With r2SCAN, we obtain for Ni2AuZn (space group C2/m) an electronic density of states near the Fermi level (within about 0.4 eV) of 0.726 states/eV per atom, a spin polarization near the Fermi level of -56.88 % and a largest on-site spin moment of 0.393 Bohr magnetons.
Calculations on hafnium titanium selenide (Hf2TiSe6) (space group #12) with rVV10 yield an electronic density of states near the Fermi level (within about 0.4 eV) of 0.233 states/eV per atom, a modulus of rigidity (Hill average) of 14.72 GPa, an E_Hill of 38.62 GPa and a Poisson's ratio (Hill) of 0.312.
Calculations on VRuCoPt (space group P-1) with optPBE-vdW yield an electronic density of states near the Fermi level (within about 0.4 eV) of 0.935 states/eV per atom.
Calculations on calcium gold silver germanide (CaAuAgGe2) (space group #22) with HSE06 yield an electronic density of states near the Fermi level (within about 0.4 eV) of 0.260 states/eV per atom.
Calculations on B2 RhAl (space group Pm-3m) with r2SCAN yield an electronic density of states near the Fermi level (within about 0.4 eV) of 0.309 states/eV per atom.
With r2SCAN+SOC, we obtain for AlSi5Mo2Ru4 (space group #139) an electronic density of states near the Fermi level (within about 0.4 eV) of 0.502 states/eV per atom.
With rVV10, we obtain for intermetallic CuBiIn4 (space group #123) an electronic density of states near the Fermi level (within about 0.4 eV) of 0.425 states/eV per atom.
With SOGGA, we obtain for intermetallic Pd4Ni (space group #12) an electronic density of states near the Fermi level (within about 0.4 eV) of 1.505 states/eV per atom, a spin polarization near the Fermi level of -34.39 % and a largest on-site spin moment of 0.908 Bohr magnetons.
With rev-vdW-DF2, we obtain for tin telluride (Sn2Te3) (space group #12) an electronic density of states near the Fermi level (within about 0.4 eV) of 0.477 states/eV per atom.
With LAK, we obtain for ZnAl4Si (space group I41/amd) an electronic density of states near the Fermi level (within about 0.4 eV) of 0.352 states/eV per atom.
Calculations on InAlB2Sb2P2 (space group #25) with GAM yield an electronic density of states near the Fermi level (within about 0.4 eV) of 0.301 states/eV per atom.
With r2SCAN, we obtain for Ta3C2S (space group #194) (in the Ta3B2S lattice) an electronic density of states near the Fermi level (within about 0.4 eV) of 0.509 states/eV per atom.